* Al3B5As8 (space group Pm), pressure: 6 GPa: r²SCAN+rVV10 calculated band gap 0.0 eV
* MgCd2ZnTe4 (space group I-4), (001) plane strained biaxially by +1%: TASK calculated band gap 2.4 eV
* ordered Sn0.5Ge0.5Se2 (space group P-3m1): RPBE+D3 density of states within about 0.4 eV of the Fermi level 0.248 states/eV per atom
* ordered Hf0.25Zr0.75S2 (space group P-4m2): PBE calculated band gap 0.9 eV
* YScIn2N4 (space group Pmm2), uniaxially strained by +1.6% along [100], zero transverse strain: optB88-vdW mean electron mass 0.17 electron masses
* ordered AlP0.25As0.75 (space group Cm): GFN1-xTB (tight binding) elastic Debye temperature 352.1 K
* KCrO2 (space group C2/m), +2% biaxial strain in the (100) plane, other dimensions held: PBEsol largest spin moment on one atom 2.618 μB, energy relative to the unstrained cell 7.936 meV/atom, mean in-plane stress, positive in tension 5.543 GPa
* AlIn2Ga3N6 (space group Cm): GLLB-SC hole mass (harmonic mean over directions) 0.459 m_e
* θ-aluminium oxide (space group C2/m), +4.5% (001) biaxial strain, out-of-plane dimension fixed: PBE mean distance to the nearest neighbour 1.837 Å, shortest distance from O to its first shell of neighbours 1.792 Å, longest distance from O to its first shell of neighbours 2.100 Å
* ScAlO3 (space group R3c): LDA energy of formation -3.7 eV per atom
* ordered AgCl0.25I0.75 (space group P3m1): PBE0@PBE calculated smallest direct gap 2.829 eV
* GaAl2Sb3 (space group P3m1): PBE elastic constant C33 96.94 GPa, elastic constant C44 25.68 GPa